Simulation summary

Within HSE06 + SOC, rhombohedral AlSeSn (space group R-3m) is found to have a undoped Seebeck coefficient (a, 300 K) of -8 μV/K, a undoped Seebeck coefficient (a, 600 K) of -15 μV/K and a undoped Seebeck coefficient (c, 300 K) of -46 μV/K.